Calculated properties

hydrogen-passivated silicon (110) surface outside the reaction site, reaction SiH3Cl(g) → SiH3* + Cl* (dissociative adsorption) at two bonded surface atoms (bare Si and bare Si), in-plane supercell area 1.25 nm²
functional: r²SCAN+rVV10
zero-point energy correction to the activation energy from the adsorbed state: -0.01 eV
ZPE(TS) − ZPE(separated reactants): 0.02 eV
change in zero-point energy on adsorption, before reaction: 0.03 eV
change in the product's energy relative to the separated reactants on including ZPE: 0.04 eV

α-cristobalite SiO2(101) with 4.9 Q3 silanols (single Si-OH) per nm², reaction O-Hf(C5H5)(NMe2)2* + MeOH → O-Hf(C5H5)(NMe2)(OMe)* + HNMe2 (co-reactant's ligand exchange; following O-H* + HfCp(NMe2)3 → O-Hf(C5H5)(NMe2)2* + HNMe2; the grafted Hf is bonded to one O of the surface), in-plane supercell area 1.63 nm²
functional: r²SCAN+rVV10
remark: the saddle covers only part of the step
zero-point energy correction to the activation energy from the adsorbed state: -0.09 eV
ZPE(TS) − ZPE(separated reactants): -0.01 eV